According to rev-vdW-DF2, Bi5Sb3S12 (space group Pm, monoclinic) has a formation energy of -0.45 eV/atom.
According to optB88-vdW, HfSnPtSe6 (space group R3, rhombohedral) (remark: doubtful: it includes the strain energy of another functional's geometry) has a formation energy of -0.64 eV/atom.